Within PBE+D3(BJ), SnPtS4 (P2/m, no. 10) is found to have a hole effective mass m_h* harmonically averaged over directions of 0.501 m₀, a shear modulus (VRH average) of 30.32 GPa, a Young's modulus E in the Hill approximation of 74.39 GPa and a Poisson's ratio (Voigt–Reuss–Hill average) of 0.227.
Within LDA, V2MoO8 (P2) is found to have a hole effective mass m_h* harmonically averaged over directions of 1.849 m₀.
Ga5P2As3 (Imm2) was studied in LDA, where its hole effective mass m_h* harmonically averaged over directions equals 0.119 m₀.
Within PBEsol, Ga2AlPAs2 (Pm, no. 6) is found to have a hole effective mass m_h* harmonically averaged over directions of 0.157 m₀.
BaSrF2I2 (Imma, no. 74) was studied in PBE (remark: doubtful), where its hole effective mass m_h* harmonically averaged over directions equals 1.037 m₀.
Within LDA, a 2D sheet of brucite MgH2O2 (P-3m1, no. 164) (2 monolayers) (remark: doubtful) is found to have a hole effective mass m_h* harmonically averaged over directions of 1.058 m₀.
Within PBE+D3(BJ), InGa3Se4 (Pm, no. 6) is found to have a hole effective mass m_h* harmonically averaged over directions of 0.168 m₀, a shear modulus (VRH average) of 18.34 GPa, a Young's modulus E in the Hill approximation of 45.78 GPa, an ω_max(Γ) of the simulation cell of 289.2 cm^-1 and an energy of mixing ΔE_mix (reference states: InSe and GaSe, both in space group R3m) of 14.59 meV per atom.
Ca3P2O8 (R-3m) was studied in PBE, where its hole effective mass m_h* harmonically averaged over directions equals 2.123 m₀.